DFT results

We ran r2SCAN on InHg3Ba4 (I4/mmm) and found that its wavelength of the dip in R(λ) is 390 nm and its reflectance at the local minimum of the reflection spectrum is 48 %.
We ran r2SCAN on Sn3RuLa (I4mm) and found that its wavelength of the dip in R(λ) is 420 nm and its reflectance at the local minimum of the reflection spectrum is 45 %.
When Cu3In (Pmmn) is calculated with r2SCAN, the wavelength of the dip in R(λ) is 480 nm and the reflectance at the local minimum of the reflection spectrum is 38 %.
When BaIn (Cmcm) is calculated with r2SCAN, the wavelength of the dip in R(λ) is 650 nm and the reflectance at the local minimum of the reflection spectrum is 50 %.
When La3Te2S (P-3m1) is calculated with r2SCAN+rVV10, the wavelength of the dip in R(λ) is 510 nm and the reflectance at the local minimum of the reflection spectrum is 14 %.
We ran r2SCAN on SnPdIrSc (F-43m) and found that its wavelength of the dip in R(λ) is 680 nm and its reflectance at the local minimum of the reflection spectrum is 33 %.
We ran r2SCAN on BiRh3Mg2 (P-3m1) and found that its wavelength of the dip in R(λ) is 740 nm and its reflectance at the local minimum of the reflection spectrum is 51 %.
We ran r2SCAN on Sc4AgAu2Ga (R-3m) and found that its wavelength of the dip in R(λ) is 740 nm and its reflectance at the local minimum of the reflection spectrum is 39 %.
When NbCuSe2 (P6_3mc) is calculated with r2SCAN, the wavelength of the dip in R(λ) is 480 nm and the reflectance at the local minimum of the reflection spectrum is 37 %.
We ran r2SCAN on HfTi2SnC (P4/mmm) and found that its wavelength of the dip in R(λ) is 460 nm and its reflectance at the local minimum of the reflection spectrum is 42 %.
We ran r2SCAN on Ru5MgY2Si2 (P4/mbm) and found that its wavelength of the dip in R(λ) is 670 nm and its reflectance at the local minimum of the reflection spectrum is 42 %.
We ran r2SCAN on Hf2CuIn (I4/mmm) and found that its wavelength of the dip in R(λ) is 490 nm and its reflectance at the local minimum of the reflection spectrum is 40 %.